DFT results

Formula	Symmetry	Case	Theory	(001) surface energy γ for the lowest-energy termination at the nitrogen-rich limit [J m⁻²]	Work function Φ of the lowest-energy (001) surface termination at the N-rich limit [eV]
PdReN2	P63/mmc	face: (0 0 1), rich: N	r²SCAN	1.70	7.47
PtReN2	P-6m2	face: (0 0 1), rich: N	r²SCAN	1.85	7.51